First-principles data

compound	system	theory	remark	result
4H-SiC (P63mc) with Bi on 6.25% of the C sites (3.0×10²¹ cm⁻³)	periodic array of neutral dopants, site beside 4 Si (hexagonal), at the undoped r2SCAN lattice, site symmetry 3m, no spin-orbit coupling	TASK on r2SCAN geometries	not checked against measurements; another form is close in energy, and other methods may prefer it; the valence band edge is ill-defined	calculated mean energy of the third-lowest majority-spin impurity band in the gap (above the valence band edge) 1.82 eV; calculated bottom of the third-lowest majority-spin impurity band in the gap (above the valence band edge) 1.57 eV; calculated top of the third-lowest majority-spin impurity band in the gap (above the valence band edge) 2.34 eV; filling of the third-lowest majority-spin impurity band in the gap 78 %; share on Bi of the third-lowest majority-spin impurity band in the gap 33 %; share on Bi's neighbors of the third-lowest majority-spin impurity band in the gap 22 %
N-site-doped GaN (P63mc, [Si]/([Si]+[N]) = 6.25%, N_Si = 2.7×10²¹ cm⁻³)	periodic charge-neutral doping, pristine r2SCAN lattice constants, SOC not included	HSE06 on r2SCAN geometries	not checked against measurements; the valence band edge is ill-defined	calculated mean energy of the third-lowest majority-spin impurity band in the gap (above the valence band edge) 1.35 eV; calculated bottom of the third-lowest majority-spin impurity band in the gap (above the valence band edge) 0.73 eV; calculated top of the third-lowest majority-spin impurity band in the gap (above the valence band edge) 1.88 eV; filling of the third-lowest majority-spin impurity band in the gap 94 %; share on Si of the third-lowest majority-spin impurity band in the gap 26 %; share on Si's neighbors of the third-lowest majority-spin impurity band in the gap 31 %